Calculated properties

Q: What does PET-MAD-S 1.6 (machine-learned potential) give for HgMg2Ge (space group Fm-3m, no. 225)?
A: The isotropic aggregate V_P is 3.284 km s⁻¹, the transverse acoustic velocity v_T in polycrystalline form is 1.232 km s⁻¹ and the elastic Debye temperature θ_D is 154.4 K.

Q: What does evGW0@r2SCAN give for gallium sesquiselenide (space group I4_1md, no. 109)?
A: The computed energy gap is 3.34 eV.
In the lab, Ga2Se3 (phase not stated) shows a band gap of 1.9 eV.